Simulation summary

formula & space group & method & remark & ions' part of the Pockels coefficient (r51) [pm/V] & ions' part of the Pockels coefficient (r13) [pm/V] \\
\hline
As2InO8Sc & I-4m2 & r²SCAN & signs depend on the cell's orientation & -1.51 & -0.34 \\